Relaxed structures from a DFT study of the etch step *W + *OH + HF(g) → *W-F + H2O(g) (HF turning OH into H2O; once the site has reacted with 1 HF) on bare monoclinic WO3(001)

They can include metastable forms and reference structures, such as a clean host or a free molecule. Learned potentials proposed many of the starting structures, and made any amorphous part.

A slab (FHO96W32), relaxed in r2SCAN+rVV10 with the first 64 atoms held:
130
Lattice="10.4162 0 0 -0.0416 10.4161 0 0 0 30" pbc="T T F"
O 4.424 1.112 6
O 9.318 1.441 6.007
O 9.612 6.32 6
O 4.089 6.649 6.007
W 4.149 1.048 7.661
W 9.277 1.123 7.662
O 8.126 4.812 7.746
O 2.88 4.854 7.699
W 4.048 6.331 7.662
W 9.336 6.256 7.661
O 2.897 10.02 7.746
O 8.067 10.062 7.699
O 2.665 2.281 7.782
O 5.561 5.127 7.781
O 7.852 7.489 7.782
O 0.332 10.335 7.781
O 7.856 2.3 8.171
O 0.109 2.528 8.24
O 5.28 2.561 8.194
O 0.368 5.108 8.168
O 2.628 7.508 8.171
O 5.297 7.737 8.24
O 0.051 7.769 8.194
O 5.555 10.316 8.168
W 1.564 3.659 8.407
W 6.673 3.763 8.408
W 6.751 8.867 8.407
W 1.444 8.971 8.408
O 9.296 0.739 9.964
O 3.805 1.02 9.976
O 4.067 5.947 9.964
O 8.992 6.228 9.976
O 1.916 3.687 10.095
O 6.723 4.072 10.104
O 7.103 8.895 10.095
O 1.494 9.28 10.104
W 4.215 0.994 11.665
W 9.344 1.102 11.664
O 0.459 2.131 11.727
O 5.624 2.179 11.666
O 8.207 2.538 11.728
O 0.05 4.708 11.725
W 9.402 6.202 11.665
W 4.115 6.31 11.664
O 5.646 7.339 11.727
O 0.395 7.387 11.666
O 2.979 7.746 11.728
O 5.237 9.916 11.725
O 3.039 2.491 12.233
O 5.211 4.751 12.222
O 2.626 5.152 12.223
O 8.226 7.699 12.233
O -0.018 9.959 12.222
O 7.813 10.36 12.223
W 1.601 3.622 12.293
W 6.707 3.693 12.293
O 7.883 5.107 12.284
W 6.788 8.83 12.293
W 1.478 8.902 12.293
O 2.654 10.315 12.284
O 4.554 1.029 13.857
O 9.432 1.367 13.868
O 9.741 6.237 13.857
O 4.203 6.575 13.868
O 6.739 3.24 13.973
O 1.198 3.603 13.986
O 1.516 8.451 13.979
O 6.388 8.807 13.985
W 9.477 0.92 15.545
W 4.142 1 15.547
W 9.316 6.189 15.544
O 8.263 9.921 15.545
O 2.716 2.144 15.583
O 3.059 4.74 15.586
O 8.323 4.652 15.578
O 5.752 5.082 15.606
W 4.262 6.131 15.573
O 7.9 7.337 15.597
O 3.092 9.888 15.607
O 0.524 10.297 15.561
O 7.963 2.061 16.125
O 5.29 2.505 16.125
O 0.471 5.131 16.133
O 2.734 7.319 16.137
O 0.06 7.705 16.106
W 1.58 8.716 16.128
O 5.675 10.352 16.107
O 0.119 2.446 16.154
W 6.832 3.496 16.171
W 1.531 3.632 16.164
O 5.324 7.67 16.169
W 6.729 8.855 16.169
O 9.53 0.496 17.732
O 3.84 0.957 17.721
O 8.969 6.133 17.713
O 4.298 5.795 17.755
O 1.575 9.166 17.84
O 1.924 3.534 17.85
O 6.928 3.89 17.861
O 7.16 8.856 17.852
O 3.093 7.641 19.268
W 9.561 0.777 19.437
W 4.22 1.03 19.404
W 9.373 6.2 19.391
O 5.709 2.086 19.502
W 4.366 6.018 19.509
O 0.445 7.27 19.453
O 5.744 7.291 19.532
O 8.393 2.303 19.63
O 0.118 4.693 19.647
O 0.516 1.998 19.703
O 5.329 9.952 19.726
O 2.769 5.015 19.895
W 1.786 8.683 19.883
O 5.433 4.636 19.997
O 8.318 7.567 20.036
O 2.8 10.211 20.048
O 3.139 2.365 20.059
W 7.008 3.456 20.136
W 1.585 3.601 20.134
O 0.173 9.813 20.074
O 8.021 10.233 20.09
O 8.077 4.981 20.159
W 6.77 8.786 20.155
F 4.061 6.613 21.379
O 1.959 8.094 21.602
O 6.901 3.099 21.781
O 1.386 3.603 21.81
H 2.716 7.472 21.788
O 6.526 8.673 21.817

A slab (F2H2O96W32), relaxed in r2SCAN+rVV10 with the first 64 atoms held:
132
Lattice="10.4162 0 0 -0.0416 10.4161 0 0 0 30" pbc="T T F"
O 4.424 1.112 6
O 9.318 1.441 6.007
O 9.612 6.32 6
O 4.089 6.649 6.007
W 4.149 1.048 7.661
W 9.277 1.123 7.662
O 8.126 4.812 7.746
O 2.88 4.854 7.699
W 4.048 6.331 7.662
W 9.336 6.256 7.661
O 2.897 10.02 7.746
O 8.067 10.062 7.699
O 2.665 2.281 7.782
O 5.561 5.127 7.781
O 7.852 7.489 7.782
O 0.332 10.335 7.781
O 7.856 2.3 8.171
O 0.109 2.528 8.24
O 5.28 2.561 8.194
O 0.368 5.108 8.168
O 2.628 7.508 8.171
O 5.297 7.737 8.24
O 0.051 7.769 8.194
O 5.555 10.316 8.168
W 1.564 3.659 8.407
W 6.673 3.763 8.408
W 6.751 8.867 8.407
W 1.444 8.971 8.408
O 9.296 0.739 9.964
O 3.805 1.02 9.976
O 4.067 5.947 9.964
O 8.992 6.228 9.976
O 1.916 3.687 10.095
O 6.723 4.072 10.104
O 7.103 8.895 10.095
O 1.494 9.28 10.104
W 4.215 0.994 11.665
W 9.344 1.102 11.664
O 0.459 2.131 11.727
O 5.624 2.179 11.666
O 8.207 2.538 11.728
O 0.05 4.708 11.725
W 9.402 6.202 11.665
W 4.115 6.31 11.664
O 5.646 7.339 11.727
O 0.395 7.387 11.666
O 2.979 7.746 11.728
O 5.237 9.916 11.725
O 3.039 2.491 12.233
O 5.211 4.751 12.222
O 2.626 5.152 12.223
O 8.226 7.699 12.233
O -0.018 9.959 12.222
O 7.813 10.36 12.223
W 1.601 3.622 12.293
W 6.707 3.693 12.293
O 7.883 5.107 12.284
W 6.788 8.83 12.293
W 1.478 8.902 12.293
O 2.654 10.315 12.284
O 4.554 1.029 13.857
O 9.432 1.367 13.868
O 9.741 6.237 13.857
O 4.203 6.575 13.868
O 6.748 3.238 13.972
O 1.188 3.61 13.986
O 1.524 8.447 13.977
O 6.381 8.815 13.983
W 9.482 0.912 15.543
W 4.136 1.013 15.544
O 2.704 2.138 15.542
O 8.256 9.923 15.538
O 0.525 10.291 15.547
O 3.056 4.738 15.571
O 8.325 4.662 15.607
O 5.754 5.078 15.591
W 4.267 6.125 15.57
W 9.311 6.208 15.551
O 7.896 7.346 15.575
O 3.098 9.886 15.612
O 7.963 2.057 16.127
O 5.284 2.506 16.106
W 1.526 3.634 16.141
O 2.739 7.312 16.143
O 0.067 7.705 16.097
W 1.595 8.716 16.125
O 5.664 10.356 16.124
O 0.117 2.443 16.15
W 6.837 3.492 16.166
O 0.468 5.124 16.157
O 5.326 7.669 16.164
W 6.72 8.865 16.168
O 9.537 0.47 17.72
O 3.801 1.007 17.732
O 4.322 5.787 17.74
O 8.951 6.221 17.733
O 1.979 3.486 17.816
O 7.16 8.859 17.848
O 1.585 9.178 17.83
O 6.895 3.865 17.859
O 0.139 4.649 19.314
O 3.116 7.648 19.255
W 9.573 0.759 19.423
W 4.153 1.041 19.421
W 9.356 6.219 19.42
O 0.468 7.281 19.413
W 4.396 6.023 19.492
O 5.75 7.298 19.522
O 5.663 2.088 19.555
O 8.379 2.271 19.608
O 0.514 1.987 19.673
O 5.31 9.969 19.699
O 2.763 5.023 19.826
W 1.776 8.642 19.87
W 1.54 3.655 19.994
O 5.44 4.642 20.002
O 8.302 7.582 20.035
O 2.781 10.21 20.044
O 3.081 2.384 20.099
W 7.001 3.42 20.123
O 8.083 4.938 20.068
W 6.747 8.824 20.147
O 0.171 9.803 20.075
O 8.019 10.232 20.095
F 4.048 6.578 21.367
O 1.101 3.895 21.649
F 10.045 5.919 21.626
O 1.973 8.073 21.59
O 6.943 3.111 21.782
H 0.188 5.121 21.777
H 2.736 7.456 21.775
O 6.489 8.703 21.807

A slab (F2H2O96W32), relaxed in r2SCAN+rVV10 with the first 64 atoms held:
132
Lattice="10.4162 0 0 -0.0416 10.4161 0 0 0 30" pbc="T T F"
O 4.424 1.112 6
O 9.318 1.441 6.007
O 9.612 6.32 6
O 4.089 6.649 6.007
W 4.149 1.048 7.661
W 9.277 1.123 7.662
O 8.126 4.812 7.746
O 2.88 4.854 7.699
W 4.048 6.331 7.662
W 9.336 6.256 7.661
O 2.897 10.02 7.746
O 8.067 10.062 7.699
O 2.665 2.281 7.782
O 5.561 5.127 7.781
O 7.852 7.489 7.782
O 0.332 10.335 7.781
O 7.856 2.3 8.171
O 0.109 2.528 8.24
O 5.28 2.561 8.194
O 0.368 5.108 8.168
O 2.628 7.508 8.171
O 5.297 7.737 8.24
O 0.051 7.769 8.194
O 5.555 10.316 8.168
W 1.564 3.659 8.407
W 6.673 3.763 8.408
W 6.751 8.867 8.407
W 1.444 8.971 8.408
O 9.296 0.739 9.964
O 3.805 1.02 9.976
O 4.067 5.947 9.964
O 8.992 6.228 9.976
O 1.916 3.687 10.095
O 6.723 4.072 10.104
O 7.103 8.895 10.095
O 1.494 9.28 10.104
W 4.215 0.994 11.665
W 9.344 1.102 11.664
O 0.459 2.131 11.727
O 5.624 2.179 11.666
O 8.207 2.538 11.728
O 0.05 4.708 11.725
W 9.402 6.202 11.665
W 4.115 6.31 11.664
O 5.646 7.339 11.727
O 0.395 7.387 11.666
O 2.979 7.746 11.728
O 5.237 9.916 11.725
O 3.039 2.491 12.233
O 5.211 4.751 12.222
O 2.626 5.152 12.223
O 8.226 7.699 12.233
O -0.018 9.959 12.222
O 7.813 10.36 12.223
W 1.601 3.622 12.293
W 6.707 3.693 12.293
O 7.883 5.107 12.284
W 6.788 8.83 12.293
W 1.478 8.902 12.293
O 2.654 10.315 12.284
O 4.554 1.029 13.857
O 9.432 1.367 13.868
O 9.741 6.237 13.857
O 4.203 6.575 13.868
O 6.749 3.24 13.971
O 1.187 3.611 13.983
O 1.527 8.448 13.978
O 6.374 8.815 13.984
W 9.481 0.911 15.542
W 9.31 6.208 15.542
O 7.885 7.331 15.547
O 8.256 9.92 15.522
O 0.527 10.292 15.543
W 4.136 1.024 15.554
O 2.71 2.154 15.556
O 3.051 4.739 15.575
O 8.328 4.655 15.593
O 5.751 5.078 15.598
W 4.263 6.12 15.57
O 3.095 9.898 15.637
O 7.967 2.055 16.132
O 5.299 2.508 16.107
O 0.46 5.135 16.147
O 2.733 7.314 16.139
O 0.054 7.708 16.088
W 1.589 8.715 16.122
W 6.719 8.856 16.139
O 5.668 10.346 16.141
O 0.119 2.443 16.151
W 6.849 3.497 16.171
W 1.517 3.642 16.163
O 5.321 7.666 16.166
O 9.552 0.476 17.709
O 3.811 1.073 17.736
O 4.291 5.765 17.748
O 8.933 6.192 17.725
O 1.92 3.545 17.845
O 7.228 8.788 17.807
O 1.55 9.149 17.834
O 6.93 3.891 17.86
O 3.077 7.606 19.255
O 5.359 9.903 19.304
W 9.559 0.755 19.414
W 4.213 1.064 19.423
W 9.321 6.234 19.408
O 5.74 2.076 19.492
W 4.339 5.961 19.506
O 5.747 7.246 19.503
O 0.407 7.296 19.481
O 8.419 2.308 19.636
O 0.098 4.727 19.642
O 0.515 2.011 19.671
O 2.752 5.01 19.9
W 1.79 8.665 19.869
O 3.122 2.39 20.049
O 5.421 4.603 19.998
W 6.685 8.806 19.975
O 2.82 10.177 19.974
O 8.004 10.225 19.979
W 7.016 3.43 20.137
W 1.527 3.598 20.123
O 8.056 4.987 20.15
O 8.265 7.584 20.092
O 0.187 9.841 20.088
F 4.088 6.614 21.361
F 4.775 0.626 21.632
O 1.982 8.108 21.6
O 6.206 9.014 21.621
O 6.921 3.086 21.786
O 1.33 3.594 21.8
H 2.735 7.486 21.793
H 5.299 10.244 21.765

A slab (F2H2O96W32), relaxed in r2SCAN+rVV10 with the first 64 atoms held:
132
Lattice="10.4162 0 0 -0.0416 10.4161 0 0 0 30" pbc="T T F"
O 4.424 1.112 6
O 9.318 1.441 6.007
O 9.612 6.32 6
O 4.089 6.649 6.007
W 4.149 1.048 7.661
W 9.277 1.123 7.662
O 8.126 4.812 7.746
O 2.88 4.854 7.699
W 4.048 6.331 7.662
W 9.336 6.256 7.661
O 2.897 10.02 7.746
O 8.067 10.062 7.699
O 2.665 2.281 7.782
O 5.561 5.127 7.781
O 7.852 7.489 7.782
O 0.332 10.335 7.781
O 7.856 2.3 8.171
O 0.109 2.528 8.24
O 5.28 2.561 8.194
O 0.368 5.108 8.168
O 2.628 7.508 8.171
O 5.297 7.737 8.24
O 0.051 7.769 8.194
O 5.555 10.316 8.168
W 1.564 3.659 8.407
W 6.673 3.763 8.408
W 6.751 8.867 8.407
W 1.444 8.971 8.408
O 9.296 0.739 9.964
O 3.805 1.02 9.976
O 4.067 5.947 9.964
O 8.992 6.228 9.976
O 1.916 3.687 10.095
O 6.723 4.072 10.104
O 7.103 8.895 10.095
O 1.494 9.28 10.104
W 4.215 0.994 11.665
W 9.344 1.102 11.664
O 0.459 2.131 11.727
O 5.624 2.179 11.666
O 8.207 2.538 11.728
O 0.05 4.708 11.725
W 9.402 6.202 11.665
W 4.115 6.31 11.664
O 5.646 7.339 11.727
O 0.395 7.387 11.666
O 2.979 7.746 11.728
O 5.237 9.916 11.725
O 3.039 2.491 12.233
O 5.211 4.751 12.222
O 2.626 5.152 12.223
O 8.226 7.699 12.233
O -0.018 9.959 12.222
O 7.813 10.36 12.223
W 1.601 3.622 12.293
W 6.707 3.693 12.293
O 7.883 5.107 12.284
W 6.788 8.83 12.293
W 1.478 8.902 12.293
O 2.654 10.315 12.284
O 4.554 1.029 13.857
O 9.432 1.367 13.868
O 9.741 6.237 13.857
O 4.203 6.575 13.868
O 6.738 3.234 13.975
O 1.195 3.595 13.984
O 1.511 8.441 13.976
O 6.386 8.803 13.984
W 9.484 0.907 15.541
W 9.316 6.179 15.543
O 8.264 9.916 15.527
O 0.532 10.291 15.544
W 4.139 0.979 15.555
O 2.722 2.134 15.597
O 8.329 4.641 15.557
O 3.06 4.729 15.571
O 5.755 5.074 15.591
W 4.262 6.12 15.571
O 7.899 7.325 15.587
O 3.095 9.87 15.578
O 7.963 2.057 16.129
O 0.118 2.44 16.149
O 5.299 2.499 16.144
O 0.476 5.13 16.115
O 2.729 7.308 16.129
O 0.055 7.704 16.114
W 1.579 8.704 16.123
O 5.681 10.343 16.114
W 6.833 3.487 16.152
W 1.528 3.626 16.156
O 5.327 7.663 16.169
W 6.733 8.843 16.159
O 9.55 0.467 17.711
O 3.822 0.893 17.724
O 4.28 5.79 17.723
O 8.978 6.104 17.719
O 1.896 3.55 17.845
O 6.959 3.934 17.843
O 7.21 8.828 17.829
O 1.597 9.176 17.829
O 5.739 2.111 19.228
O 3.118 7.65 19.246
W 9.568 0.752 19.415
W 4.285 1.046 19.394
W 9.413 6.205 19.391
O 0.461 7.262 19.4
O 8.403 2.31 19.523
W 4.352 6.008 19.48
O 5.761 7.26 19.498
O 5.38 9.921 19.57
O 0.503 1.989 19.722
O 0.105 4.682 19.697
O 3.137 2.391 19.942
O 5.418 4.611 19.922
O 2.752 5.03 19.875
W 1.833 8.716 19.871
W 7.021 3.462 19.983
O 0.197 9.798 20.046
W 1.602 3.579 20.128
O 8.329 7.539 20.056
W 6.765 8.764 20.103
O 2.842 10.203 20.077
O 8.041 10.229 20.077
O 8.065 4.947 20.195
F 4.085 6.594 21.352
F 4.901 1.211 21.601
O 6.7 2.884 21.584
O 1.947 8.067 21.577
H 5.635 1.874 21.731
O 1.459 3.559 21.81
H 2.696 7.443 21.774
O 6.464 8.701 21.759

A slab (F2H2O96W32), relaxed in r2SCAN+rVV10 with the first 64 atoms held:
132
Lattice="10.4162 0 0 -0.0416 10.4161 0 0 0 30" pbc="T T F"
O 4.424 1.112 6
O 9.318 1.441 6.007
O 9.612 6.32 6
O 4.089 6.649 6.007
W 4.149 1.048 7.661
W 9.277 1.123 7.662
O 8.126 4.812 7.746
O 2.88 4.854 7.699
W 4.048 6.331 7.662
W 9.336 6.256 7.661
O 2.897 10.02 7.746
O 8.067 10.062 7.699
O 2.665 2.281 7.782
O 5.561 5.127 7.781
O 7.852 7.489 7.782
O 0.332 10.335 7.781
O 7.856 2.3 8.171
O 0.109 2.528 8.24
O 5.28 2.561 8.194
O 0.368 5.108 8.168
O 2.628 7.508 8.171
O 5.297 7.737 8.24
O 0.051 7.769 8.194
O 5.555 10.316 8.168
W 1.564 3.659 8.407
W 6.673 3.763 8.408
W 6.751 8.867 8.407
W 1.444 8.971 8.408
O 9.296 0.739 9.964
O 3.805 1.02 9.976
O 4.067 5.947 9.964
O 8.992 6.228 9.976
O 1.916 3.687 10.095
O 6.723 4.072 10.104
O 7.103 8.895 10.095
O 1.494 9.28 10.104
W 4.215 0.994 11.665
W 9.344 1.102 11.664
O 0.459 2.131 11.727
O 5.624 2.179 11.666
O 8.207 2.538 11.728
O 0.05 4.708 11.725
W 9.402 6.202 11.665
W 4.115 6.31 11.664
O 5.646 7.339 11.727
O 0.395 7.387 11.666
O 2.979 7.746 11.728
O 5.237 9.916 11.725
O 3.039 2.491 12.233
O 5.211 4.751 12.222
O 2.626 5.152 12.223
O 8.226 7.699 12.233
O -0.018 9.959 12.222
O 7.813 10.36 12.223
W 1.601 3.622 12.293
W 6.707 3.693 12.293
O 7.883 5.107 12.284
W 6.788 8.83 12.293
W 1.478 8.902 12.293
O 2.654 10.315 12.284
O 4.554 1.029 13.857
O 9.432 1.367 13.868
O 9.741 6.237 13.857
O 4.203 6.575 13.868
O 6.733 3.228 13.969
O 1.197 3.598 13.984
O 1.516 8.436 13.98
O 6.388 8.798 13.983
W 9.48 0.912 15.544
W 4.145 0.988 15.547
O 8.328 4.629 15.545
O 8.27 9.909 15.531
O 0.532 10.293 15.529
O 2.716 2.129 15.573
O 3.067 4.734 15.575
O 5.764 5.077 15.585
W 4.275 6.118 15.572
W 9.311 6.161 15.554
O 7.908 7.324 15.614
O 3.104 9.873 15.574
O 7.959 2.048 16.124
O 5.285 2.504 16.135
O 0.482 5.122 16.13
O 2.731 7.317 16.132
O 0.069 7.704 16.116
W 1.579 8.703 16.075
O 5.685 10.352 16.086
O 0.12 2.439 16.153
W 6.831 3.483 16.165
W 1.54 3.618 16.156
O 5.327 7.667 16.163
W 6.733 8.851 16.163
O 9.53 0.475 17.708
O 3.853 0.914 17.727
O 4.313 5.791 17.737
O 8.976 6.069 17.715
O 1.967 3.497 17.829
O 6.94 3.906 17.844
O 7.142 8.882 17.847
O 1.614 9.242 17.794
O 0.476 7.306 19.16
O 3.128 7.644 19.233
W 9.555 0.763 19.415
W 4.27 1.036 19.405
O 5.729 2.096 19.441
W 9.447 6.219 19.388
O 0.166 4.657 19.523
W 4.38 6 19.499
O 5.749 7.289 19.532
O 8.413 2.308 19.571
O 0.53 1.964 19.693
W 1.795 8.718 19.705
O 5.332 9.953 19.782
O 2.797 4.985 19.864
O 8.33 7.594 19.929
O 5.463 4.636 19.986
O 0.158 9.781 20.028
O 3.152 2.326 20.075
W 7.06 3.482 20.114
W 1.585 3.579 20.098
O 2.804 10.171 20.076
O 8.017 10.248 20.09
O 8.121 4.976 20.165
W 6.795 8.764 20.154
F 4.021 6.624 21.337
F 10.169 6.433 21.529
O 1.691 7.894 21.451
H 0.563 7.045 21.589
O 6.93 3.07 21.745
H 2.515 7.384 21.659
O 1.353 3.627 21.769
O 6.594 8.616 21.819
